Simulation summary

We ran DFT-r2SCAN on a neutral vacancy on the Br sublattice (site 1 of 2) in Rb2WClBr5 (I4mm, tetragonal) (36-atom cell, from the pure elements) (remark: doubtful: a missing or small moment may come from starting with too little spin, or none) and found that its E_f is 2.7 eV.
We ran DFT-HSE06 on a neutral vacancy on the Cu sublattice in Sc2CuGa2 (P4/mbm, tetragonal) (30-atom cell, from the pure elements) (remark: doubtful: it includes the strain energy of another functional's geometry) and found that its E_f is 1.6 eV.
We ran DFT-r2SCAN on a neutral Bi vacancy in SrCuBiS3 (Cmcm) (36-atom cell, from the pure elements) and found that its E_f is 2.7 eV.
We ran PET-MAD-S 1.6 (machine-learned potential) on a neutral Mo-on-Nb antisite (site 1 of 4) in Nb7Mo (P4/mmm, tetragonal) (32-atom cell, Mo-rich) and found that its E_f is -0.2 eV.
When a neutral vacancy on the Au sublattice (next to 2 Sb and 4 Sn) in Au3SnSb2 (I4/mmm, tetragonal) (30-atom cell, from the pure elements) is calculated with DFT-PBEsol, the E_f is 1.0 eV.
When a neutral vacancy on the O sublattice in Ba3Bi4O12 (Im-3, cubic) (38-atom cell, from the pure elements) is calculated with DFT-PBEsol, the E_f is 1.1 eV.
We ran DFT-PBEsol on a neutral vacancy on the As sublattice (site 1 of 2) in Ga2Al2PAs3 (Amm2, orthorhombic) (32-atom cell, from the pure elements) and found that its E_f is 3.3 eV.
We ran DFT-PBEsol on a neutral vacancy on the O sublattice (site 2 of 3) in Ca3ZnO4 (Pmn21, orthorhombic) (32-atom cell, from the pure elements) and found that its E_f is 5.1 eV.
We ran r2SCAN+SOC on a neutral vacancy on the W sublattice in Nb6WRh (Pm-3, cubic) (32-atom cell, from the pure elements) and found that its E_f is 2.8 eV.
We ran DFT-PBEsol on a neutral H interstitial defect in ZrTiMoIr (F-43m, cubic) (32-atom cell, from the pure elements) and found that its E_f is -0.2 eV.
We ran DFT-PBEsol on the neutral As self-interstitial in AgAsO3 (R-3, rhombohedral) (30-atom cell, from the pure elements) and found that its E_f is 2.5 eV.
When a neutral Cu interstitial defect in NbTeBr3 (P2/c, monoclinic) (40-atom cell, from the pure elements) is calculated with PET-OMat-S+D3(BJ) (machine-learned potential), the E_f is 0.6 eV.
When a neutral S vacancy (next to 3 Hf) in HfSnS2Te2 (P3m1) (24-atom cell, from the pure elements) is calculated with r2SCAN+rVV10 (remark: doubtful: it includes the strain energy of another functional's geometry), the E_f is 4.9 eV.
We ran MS-PBEl on a neutral vacancy on the Ca sublattice (site 2 of 2) in ordered Ca4As2.5P0.5 (I-4, tetragonal) (28-atom cell, from the pure elements) (remark: doubtful: it includes the strain energy of another functional's geometry) and found that its E_f is 2.2 eV.
We ran optPBE-vdW on a neutral Ag vacancy in Au2AgTe4 (C2/c) (28-atom cell, from the pure elements) (remark: doubtful: it includes the strain energy of another functional's geometry) and found that its E_f is 0.6 eV.
We ran r2SCAN+rVV10 on a neutral vacancy on the Ge sublattice (site 5 of 9) in ordered Ge0.5625Si0.4375 (R3m, rhombohedral) (48-atom cell, Ge-rich) (remark: doubtful) and found that its E_f is 2.7 eV.
We ran MS1 on the neutral As self-interstitial in AgNi2AsO6 (R3, rhombohedral) (40-atom cell, from the pure elements) (remark: doubtful: it includes the strain energy of another functional's geometry) and found that its E_f is -1.1 eV.
We ran r2SCAN+D3(BJ) on a neutral S-on-Se antisite (site 2 of 3) in Hf2Ta2S5Se3 (P3m1, trigonal) (36-atom cell, from the pure elements) and found that its E_f is -0.6 eV.
When a neutral Te vacancy (next to 1 Bi and 5 Sb) in BiSb5Se6Te3 (P1) (30-atom cell, from the pure elements) is calculated with r2SCAN+D3(BJ), the E_f is 1.4 eV.
We ran PET-OMAD-S (machine-learned potential) on a neutral Te vacancy (site 2 of 4) in Mg3Zn5Se4Te4 (Pm) (32-atom cell, from the pure elements) and found that its E_f is 2.8 eV.
We ran DFT (LDA) on a neutral Ga-on-As antisite (site 2 of 2) in Ga3Al3P4As2 (Cm, monoclinic) (36-atom cell, from the pure elements) (remark: doubtful: it includes the strain energy of another functional's geometry) and found that its E_f is 2.6 eV.
We ran r2SCAN-L on a neutral vacancy on the La sublattice in LaRuIn5 (P4/mmm, tetragonal) (28-atom cell, from the pure elements) (remark: doubtful: it includes the strain energy of another functional's geometry) and found that its E_f is 3.1 eV.
We ran DFT-r2SCAN on a neutral Nb-on-Ir antisite in Ta2NbIr (P42/mmc, tetragonal) (32-atom cell, from the pure elements) and found that its E_f is 2.2 eV.
We ran PET-OMat-S (machine-learned potential) on a neutral vacancy on the Ru sublattice (next to 6 Ru and 8 Ti) in Ti5Ru8Al3 (P2/m, monoclinic) (32-atom cell, from the pure elements) and found that its E_f is 2.6 eV.